crystal; space group; system; functional; result
HfSSe; C2/m, No. 12; -; PBE+D3(BJ); "shear modulus (VRH average) 27.03 GPa; aggregate Young's modulus Y (VRH) 65.07 GPa"
ordered Ba0.5Sr0.5TiO3; P4/mmm, No. 123; +1.5% biaxial strain in the (001) plane; PBEsol; "cell length a 5.660 angstrom; unit-cell parameter c 3.901 angstrom; calculated density 5.537 g/cc; mean nearest-neighbour distance 2.140 angstrom; shortest bond length from O to its first coordination sphere 1.951 angstrom; maximum distance from O to its first-shell neighbors 2.001 angstrom"